First-principles data

HSE06 on r²SCAN geometries predicts that an In atom (neighbours O at 2.06, 2.07, 2.11, 2.15 and 2.23 Å; nearest metal Ga at 3.08 Å; 3.52 Å from the defect) at an O vacancy (charge +1; the missing O was bonded to 4 Ga; nearest metals Ga at 1.9 Å, Ga at 2.2 Å, Ga at 2.3 Å, Ga at 2.4 Å and Ga at 3.5 Å) in amorphous In-Ga oxide (In:Ga = 1:5) (remark: not checked against measurements; a learned potential made the glass; it may ionize in a larger cell; this method's Ga and In couplings were 30 to 70% too small in two measured radicals; the isotropic part lacks core polarization; this form is never the stable one in HSE06) has an isotropic hyperfine constant A_iso of ¹¹⁵In of 97.0 MHz, a ¹¹⁵In A-tensor principal value (smallest by absolute value) of 96.0 MHz, a principal value of A(¹¹⁵In) with the second-largest magnitude of 97.0 MHz and a largest-magnitude principal value of the ¹¹⁵In hyperfine tensor of 98.0 MHz.
CCSD(T)//PBE0-D3(BJ) gives the gas-phase reaction GeMe2(NMe2)2 → GeMe(NMe2)2 + Me a bond strength as the dissociation enthalpy at T = 298 K of 327.2 kJ/mol.
r²SCAN + spin-orbit coupling predicts that cubic SrSi₂ (cell and coordinates from the r²SCAN meta-GGA) (remark: its Fermi surface is small, so slight doping could change this greatly; it has a gap, or nearly one, in some functional, so may be no metal) has a ballistic conductance per unit area across the (001) plane of 0.0263 ×10¹⁵ S/m², a ballistic conductance per unit area across the (110) plane of 0.0273 ×10¹⁵ S/m² and a ballistic conductance per unit area across the (111) plane of 0.0277 ×10¹⁵ S/m².
HSE predicts that wurtzite-structure GaN containing 16.7 at.% calcium and 8.33 at.% niobium relative to total cations (zero external stress, random alloy modelled by one Ga₃₆Ca₈Nb₄N₄₈ SQS) (remark: not checked against measurements) has a static k value perpendicular to the c-axis at fixed strain of 11.00 and a static dielectric constant parallel to c at constant strain, ε∥^S of 12.70.
rev-vdW-DF2 predicts that the reaction CNH2* → NH2* + C* on Si-terminated C49-TiSi2(021) (axes a < c < b) has a length of the breaking C-N bond in the transition state of 1.99 Å, a magnitude of the imaginary vibrational wavenumber at the saddle point, slab kept rigid of 358 cm^-1, a q_Bader(ads) at the TS of -2.30 e and a change in forward activation energy on including zero-point energy of -0.07 eV.
r²SCAN+rVV10//rev-vdW-DF2 gives the reaction Ru(C6H6)(tmm)* → Ru(CH2C(CH)CH2)(C6H6)* + H* on Ru(0001) precovered with 12.6 O per nm² (1.59 nm² cell, tmm: trimethylenemethane) (remark: this method puts whole depositions too far uphill; includes a transfer of charge that depends on the cell, and is probably overstated) a ΔE of reaction with adsorbates at infinite separation of -0.42 eV.
r²SCAN on HSE06 geometries predicts that a V_O center in ordered Hf₀.₅Zr₀.₅O₂ (space group #7) (polar orthorhombic polymorph, (001) planes occupied alternately by hafnium and zirconium, net charge -1, electron spin 1/2, at the oxygen position averaging 2.19 Å from 2 Hf and 2 Zr, symmetry close to C1) has a combined contribution of all hafnium atoms to the net spin magnetisation of 0.22 electrons, a combined contribution of all oxygen atoms to the net spin magnetisation of 0.28 electrons and a combined contribution of all zirconium atoms to the net spin magnetisation of 0.50 electrons.
HSE06 ΔSCF predicts that an O atom (bonded to 1 Al at 1.84 Å and 2 In at 2.09 to 2.17 Å; 1.9 Å into the amorphous InGa3Zn2O8 from the interface) in a stack of amorphous Al₂O₃ film on amorphous InGa₃Zn₂O₈ (remark: atoms' shifts narrowly missed their lab check; one small model of the interface) has a ΔEB(O 1s) referenced to the average line position inside the a-InGa₃Zn₂O₈ layer of -0.82 eV.